According to transition-state theory on r2SCAN+rVV10, the etch step F2(g) → F (near the surface, with no covalent bond to it) + F (on the site's own Si), with none of the surface's bonds parted, where F isn't free, but shares its unpaired electron with O, 2.1 Å away (the first reaction of F2 near the Si-O back bond of (*O)3SiF) on α-cristobalite SiO2(101) with 4.9 single silanols per nm² (1.63 nm² cell) (remark: this method missed its lab check on barriers; a lower path may exist; a spin crossing wasn't calculated; another bond may react more easily) has a log10 k_ads→TS (s⁻¹) at 250 °C, adsorbed state as reactant of 0.7.